Ca3Au2C16 (P6/mmm) was studied in DFT-r2SCAN, where its bulk modulus B0 equals 124 GPa.
Within r2SCAN+rVV10, tetragonal BaYThSnNS (P4/nmm) is found to have a bulk modulus B0 of 66 GPa.
Within DFT-PBEsol, tetragonal AcAl₄ (I4/mmm) is found to have a bulk modulus B0 of 70 GPa.
Within DFT-PBEsol, CaLaAsTe (P4/mmm) is found to have a bulk modulus B0 of 55 GPa.
Within r2SCAN+rVV10, orthorhombic Pb₂HfO₆ (Pbcn) is found to have a bulk modulus B0 of 146 GPa.
Within DFT-r2SCAN, RbZr4N5 (R-3m) is found to have a bulk modulus B0 of 170 GPa.
rhombohedral CaY₃Ge₃ (R3c) was studied in DFT-r2SCAN, where its bulk modulus B0 equals 63 GPa.
triclinic ThPa₃V₅Si₃O₂₈ (P1) was studied in DFT-r2SCAN, where its bulk modulus B0 equals 78 GPa.